Calculated properties

DFT-PBE predicts that ordered Hf0.5Zr0.5N (Pmmn, no. 59) ((001) biaxial strain, ε = -1%) has a V/N of 11.7 Å3/atom.
rev-vdW-DF2 predicts that GaBNP (P3m1, no. 156) (at a pressure of 2 GPa) has a V/N of 12.8 Å3/atom.
DFT-PBEsol gives In3Ga4N2As5 (R3m, no. 160) a V/N of 21.4 Å3/atom.
DFT-PBE predicts that OsFeNi6 (C2/m, no. 12) ((001) biaxial strain, ε = -1.5%) has a V/N of 11.2 Å3/atom.